With DFT-PBEsol, we obtain for trigonal BaLaPd2Sb2 (11-20) (P-3m1, No. 164) (9.1 Å film) a surface formation energy of 0.9 J/m².
Calculations on trigonal ZrNb2CN2 (10-10) (P-3m1, No. 164) (5.5 Å film) with hybrid DFT (HSE06) (remark: doubtful: it includes the strain energy of another functional's geometry) yield a surface formation energy of 2.4 J/m².
With DFT (LDA), we obtain for monoclinic Tl5BiTe4 (100) (C2/m, No. 12) (9.6 Å film) (remark: doubtful: it includes the strain energy of another functional's geometry) a surface formation energy of 0.2 J/m².
With DFT (r2SCAN), we obtain for tetragonal YPt2GaGe (100) (P4/nmm, No. 129) (4.1 Å film) a surface formation energy of 1.2 J/m².
Calculations on tetragonal GaSn2Sb (110) (I-42d, No. 122) (9.0 Å film) with optB88-vdW (remark: doubtful: it includes the strain energy of another functional's geometry) yield a surface formation energy of 0.6 J/m².
With PET-OMat-S (machine-learned potential), we obtain for the (110) surface of K2MnHgCl6 (P-1) (10.8 Å film) (remark: not the ground state) a surface formation energy of 0.0 J/m².
Calculations on tetragonal MgTi2Pt2 (100) (P4/mbm, No. 127) (3.8 Å film) with DFT (r2SCAN) yield a surface formation energy of 2.0 J/m².
With vdW-DF3-opt1, we obtain for tetragonal WRu2Zn (110) (P4/mmm, No. 123) (6.5 Å film) (remark: doubtful: it includes the strain energy of another functional's geometry) a surface formation energy of 2.7 J/m².
Calculations on orthorhombic Sc4GaN5 (010) (Immm, No. 71) (6.7 Å film) with DFT-PBEsol yield a surface formation energy of 1.2 J/m².
Calculations on the (10-11) surface of GaSiO3 (P-31m) (10.1 Å film) with DFT-PBEsol yield a surface formation energy of 1.2 J/m².
Calculations on tetragonal Sc4SbTe3 (100) (I4/mmm, No. 139) (8.7 Å film) with DFT (r2SCAN) yield a surface formation energy of 0.4 J/m².
Calculations on the (100) surface of ZrRu2Si2 (I4/mmm) (4.1 Å film) with hybrid DFT (HSE06) (remark: doubtful: it includes the strain energy of another functional's geometry) yield a surface formation energy of 2.6 J/m².